Simulation summary

Ag3 Al4 Zn5 (space group Cm) by PBEsol+D3(BJ) (remark: doubtful: it includes the strain energy of another functional's geometry) → energy of mixing from Ag2Al and Zn2Al in the Cmcm structure -17.26 meV/atom